[PBEsol] RbBeAs (P6̄m2): electron effective mass m* = 0.24 m_0
[PBEsol] Cs₄RbAgO₂Te (P4/mmm): electron effective mass m* = 0.44 m_0
[BEEF-vdW] Na3La3S3Te2Se (Cm) (remark: doubtful): electron effective mass m* = 0.91 m_0
[PBEsol] Y3ScPt4Sb4 (P-43m): electron effective mass m* = 0.08 m_0
[HSE06] Ag₂LiAsTe₄ (I4̄): electron effective mass m* = 0.31 m_0
[HSE06] LiScTe₂ (P3̄m1): electron effective mass m* = 0.53 m_0
[PBEsol] SrBa₃S₄ (P4/mmm) (remark: doubtful): electron effective mass m* = 0.43 m_0
[rev-vdW-DF2] Lu₂YBiO₆ (R3): electron effective mass m* = 1.27 m_0
[r²SCAN+rVV10] ZrGeO₄ (I4₁/amd): electron effective mass m* = 0.64 m_0
[r²SCAN] SnZn₃SSe₃ (Pmm2): electron effective mass m* = 0.28 m_0
[TASK] Rb₂MnCl₅Br (I4mm) (remark: doubtful): electron effective mass m* = 0.98 m_0
[AM05] BaPtSO₆ (P312): electron effective mass m* = 2.11 m_0